r2SCAN+rVV10 run on lone W adatom on the Sb-alloyed Ta(110) surface, with Sb in 25% of top-layer sites (remark: not checked against measurements; the search for paths was incomplete; the adatom is metastable, as it's lower once it enters or rearranges the surface; it may sink or react before it hops; the adatom is partly embedded, or the surface buckles under it; the added element's arrangement is assumed) finished: lowest hopping diffusion barrier = 1.410 eV
DFT (PBEsol) run on Pd_1 on clean InP(110) (remark: the same calculation in r2SCAN+rVV10 missed its lab check on barriers; the adatom is metastable, as it's lower once it enters or rearranges the surface; it may sink or react before it hops; it lies within the top layers, so is no ordinary adatom) finished: lowest hopping diffusion barrier = 0.246 eV, Ea for hopping along the second-fastest diffusion direction = 1.156 eV
rev-vdW-DF2 run on isolated S adatom on a 1T-HfS₂ monolayer (remark: the same calculation in r2SCAN+rVV10 missed its lab check on barriers) finished: lowest hopping diffusion barrier = 0.549 eV
DFT (PBEsol) run on Zr/Al(111) (single adatom) (remark: the same calculation in r2SCAN+rVV10 missed its lab check on barriers) finished: lowest hopping diffusion barrier = 0.140 eV